Simulation summary

compound	symmetry	system	method	remark	result
hexagonal Sc3Pd2In3	P-62m, no. 189	neutral indium antisite on the scandium site (InSc), pure-element reservoirs, 24-atom supercell	r²SCAN	-	formation enthalpy 1.47 eV
triclinic ordered ZnS0.5Se0.5	P1, no. 1	neutral sulfur vacancy (VS) (site 3 of 3), pure-element reservoirs, 36-atom supercell	PBEsol+D3	doubtful: it includes the strain energy of another functional's geometry	formation enthalpy 4.25 eV
trigonal tin(II) bromide (SnBr2)	P-3m1, no. 164	2D slab, N = 2 layers	r²SCAN+rVV10	-	cleaving energy 0.19 J m⁻²
monoclinic Rb2OsF2Br4	C2/m, no. 12	tantalum substitutional on osmium (TaOs), 1 out of 4	CAM-B3LYP	-	calculated electronic gap between occupied and empty levels 4.220 eV; total spin magnetic moment of the cell 7 μ_B; maximum local spin moment 1.715 μ_B